Simulation summary

With WC, we obtain for MgLaAlPb2 in P3m1 a frequency of the lowest Γ-point optical mode (negative values denote imaginary frequencies) of 54.06 cm-1.
With r²SCAN, we obtain for Sc6SiGeC2 in Fm-3m (+1.6% biaxial strain in the (001) plane) a frequency of the lowest Γ-point optical mode (negative values denote imaginary frequencies) of 74.52 cm-1.
With r2SCAN+rVV10, we obtain for SnMoS2Te2 in P-6m2 a frequency of the lowest Γ-point optical mode (negative values denote imaginary frequencies) of -69.99 cm-1.
Calculations on In3AlPAs3 in Pmm2 (external pressure of 2 GPa) with GGA-PBEsol yield a frequency of the lowest Γ-point optical mode (negative values denote imaginary frequencies) of 41.52 cm-1.